Q: What does r²SCAN give for MgTa2O4 in Pnnm?
A: The volume is 11.1 Å³ per atom.

Task: estimate the PBEsol result for monoclinic La2Cr2C3 in C2/m.
Answer: energy of formation -0.23 eV per atom

Q: What does r²SCAN give for monoclinic Th4Ni3Rh in P2_1/m?
A: The energy of formation is -0.53 eV per atom.

Task: estimate the r²SCAN result for Li2CdPb in F-43m.
Answer: net moment 0.00 μB per atom

Task: estimate the r²SCAN+U result for FeCrO4 in I41md.
Answer: spin polarisation of a current along its best direction 0.0 %, largest altermagnetic splitting 0.00 eV, mean altermagnetic splitting 0.000 eV and lead of the best altermagnetic order over the best other -128.6 meV per magnetic atom

Q: What does r²SCAN give for rhombohedral NaCd4As3 in R-3m?
A: The bulk modulus is 41 GPa.

Task: estimate the r²SCAN+rVV10 result for Tl2Cd3PoTe3 in P21/m.
Answer: density 7.20 g/cm³, energy above competing phases 41 meV/atom and cohesive energy 2.45 eV/atom

Q: What does r²SCAN give for tetragonal K2CuMnF6 in I4/mmm?
A: The density is 3.78 g/cm³, the energy above competing phases is -2 meV/atom and the cohesive energy is 4.12 eV/atom.